DFT results

HISS predicts that La2Co2Al [Immm] has a lowest q = 0 optical phonon frequency ν_opt (minus sign if imaginary) of 76.45 cm-1.
r²SCAN predicts that PtMo [P4/mmm, No. 123] has a mean atomic volume of 15 Å³ per atom.
HSE predicts that ordered Mg₀.₅Cd₀.₅S [R3m, No. 160] (at 1.5 gigapascals) has a calculated E_g of 3.0 eV.
GGA-PBEsol gives KAsF₄ [C2, No. 5] a Voigt–Reuss–Hill shear modulus of 7.43 GPa, a Young's modulus (Voigt–Reuss–Hill average) of 19.29 GPa, a ν_H of 0.299, a v_L (polycrystal) of 2.921 km/s and a transverse elastic wave velocity in the polycrystal of 1.564 km/s.